Calculated properties

V2Ag2MgBaO8 (P-3, no. 147), +2.25% uniaxial strain along [1-100] by DFT (PBEsol) → E_strain 1.967 meV atom⁻¹, axial stress under uniaxial loading (tensile positive) 2.111 GPa
Ga3In2P4Sb (R3m, no. 160), -1.6% biaxial strain in the (0001) plane by r2SCAN+D3(BJ)-ATM → E_strain 6.125 meV atom⁻¹, ⟨σ_∥⟩ (tension positive) -2.636 GPa
NiAs-type magnesium telluride (P63/mmc, no. 194), +1% biaxial strain in the (0001) plane by r2SCAN+D3(BJ)-ATM → E_strain 1.789 meV atom⁻¹, ⟨σ_∥⟩ (tension positive) 1.089 GPa
Pd2Ta (Cmcm, no. 63), +1.6% biaxial strain in the (001) plane, other dimensions held by r2SCAN-L (remark: doubtful) → E_strain 11.88 meV atom⁻¹, ⟨σ_∥⟩ (tension positive) 7.238 GPa
ZrHf5O6 (P-6, no. 174), +1.5% shear strain between [1-100] and [0001] by hybrid DFT (HSE06) → E_strain 1.298 meV atom⁻¹, τ_shear 2.222 GPa
Al3GaN3P (Cm, no. 8), -3% biaxial strain in the (010) plane by DFT (PBEsol) → E_strain 19.27 meV atom⁻¹, ⟨σ_∥⟩ (tension positive) -8.121 GPa
Al3N2P (Imm2), -0.8% biaxial strain in the (001) plane by DFT (PBEsol) → E_strain 0.992 meV atom⁻¹, ⟨σ_∥⟩ (tension positive) -1.462 GPa
Heusler GaMnCo2, +1.6% uniaxial strain along [110] by hybrid DFT (HSE06) (remark: doubtful) → E_strain 1.794 meV atom⁻¹, axial stress under uniaxial loading (tensile positive) 2.880 GPa
scrutinyite (lead(IV) oxide), +1% uniaxial strain along [100] by DFT (r2SCAN) → E_strain 0.405 meV atom⁻¹, axial stress under uniaxial loading (tensile positive) 0.971 GPa
Ba4O3 (P-43m, no. 215), +3.6% biaxial strain in the (111) plane by mBEEF → E_strain 11.75 meV atom⁻¹, ⟨σ_∥⟩ (tension positive) 1.707 GPa
SrBaFr2F6 (Fm-3m, no. 225), -2% biaxial strain in the (111) plane by DFT (PBEsol) (remark: doubtful: the cell may not be fully relaxed) → E_strain 2.691 meV atom⁻¹, ⟨σ_∥⟩ (tension positive) -0.912 GPa
Sn2Ag (Fm-3m, no. 225), +1.6% biaxial strain in the (111) plane, other dimensions held by DFT (r2SCAN) → E_strain 4.940 meV atom⁻¹, ⟨σ_∥⟩ (tension positive) 1.865 GPa
Ag2GeS2Te (Cmc21, no. 36), +3% shear strain between [010] and [001] by DFT (r2SCAN) → E_strain 0.971 meV atom⁻¹, τ_shear 0.411 GPa
Ag4PdCa (F-43m, no. 216), +0.5% biaxial strain in the (111) plane by SevenNet-l3i5 (machine-learned potential) → E_strain 0.346 meV atom⁻¹, ⟨σ_∥⟩ (tension positive) 0.552 GPa
wurtzite boron monophosphide, +0.8% uniaxial strain along [11-20] by PET-OMat-S (machine-learned potential) → E_strain 0.826 meV atom⁻¹, axial stress under uniaxial loading (tensile positive) 2.866 GPa
PbZrCaO5 (P-1, no. 2), +1.2% uniaxial strain along [100] by DFT (r2SCAN) → E_strain 0.907 meV atom⁻¹, axial stress under uniaxial loading (tensile positive) 1.699 GPa
NiAs-type AlAs (P63/mmc), -2.4% biaxial strain in the (0001) plane by optB88-vdW (remark: doubtful) → E_strain 10.16 meV atom⁻¹
rhombohedral aluminium carbide, -3% uniaxial strain along [1-100] by optB88-vdW → E_strain 9.647 meV atom⁻¹, axial stress under uniaxial loading (tensile positive) -8.934 GPa
cubic strontium dichloride, +1.2% biaxial strain in the (111) plane by PET-OMat-S+D3(BJ) (machine-learned potential) → E_strain 1.201 meV atom⁻¹, ⟨σ_∥⟩ (tension positive) 0.548 GPa
corundum-type indium sulphide, -0.5% biaxial strain in the (10-10) plane by r2SCAN+D4 → E_strain 0.461 meV atom⁻¹, ⟨σ_∥⟩ (tension positive) -0.602 GPa
Cu2LuLaO2Se2 (P4mm, no. 99), -2.4% uniaxial strain along [100] by r2SCAN+D4 → E_strain 4.575 meV atom⁻¹, axial stress under uniaxial loading (tensile positive) -3.638 GPa
Ga2In5Sb3As4 (R3m, no. 160), -2.4% uniaxial strain along [0001] by CHGNet 0.3.0 (machine-learned potential) → E_strain 1.057 meV atom⁻¹, axial stress under uniaxial loading (tensile positive) -0.451 GPa
Ge5SSeTe3 (Cm), +2% biaxial strain in the (001) plane, other dimensions held by DFT (LDA) → E_strain 6.163 meV atom⁻¹, ⟨σ_∥⟩ (tension positive) 1.964 GPa
HgCdSTe (R3m, no. 160), -3.6% biaxial strain in the (10-10) plane, other dimensions held by Stillinger-Weber (force field) → E_strain 28.74 meV atom⁻¹, ⟨σ_∥⟩ (tension positive) -4.763 GPa
sodium lutetium sulfide (NaLuS2) (R-3m, no. 166), +3% biaxial strain in the (0001) plane by OFR2 → E_strain 15.09 meV atom⁻¹, ⟨σ_∥⟩ (tension positive) 3.657 GPa
chalcopyrite copper indium ditelluride, +3.6% shear strain between [110] and [001] by DFT (r2SCAN) → E_strain 3.660 meV atom⁻¹, τ_shear 1.076 GPa
CaF2-type nickel disilicide, +2% biaxial strain in the (001) plane by MACE-MPA-0 (machine-learned potential) → E_strain 6.021 meV atom⁻¹, ⟨σ_∥⟩ (tension positive) 3.535 GPa
Al2ScN3 (I-4m2, no. 119), -1.5% uniaxial strain along [100] by DFT (PBEsol) → E_strain 2.071 meV atom⁻¹, axial stress under uniaxial loading (tensile positive) -3.715 GPa
AgAu4Ni (P4/mmm, no. 123), +1.5% shear strain between [100] and [001] by MACE-MPA-0 (machine-learned potential) → E_strain 0.480 meV atom⁻¹, τ_shear 0.609 GPa
Ba2SrCu3O6 (C2/m), +2.4% biaxial strain in the (100) plane, other dimensions held by PET-OMAD-S (machine-learned potential) → E_strain 13.77 meV atom⁻¹, ⟨σ_∥⟩ (tension positive) 6.097 GPa
Zn2MgSeTe2 (P3m1, no. 156), +3.6% uniaxial strain along [0001] by DFT (r2SCAN) → E_strain 8.543 meV atom⁻¹, axial stress under uniaxial loading (tensile positive) 2.760 GPa
Pb3MgSe2Te2 (R3m), +1% biaxial strain in the (10-10) plane by DFT (r2SCAN) → E_strain 1.297 meV atom⁻¹, ⟨σ_∥⟩ (tension positive) 0.681 GPa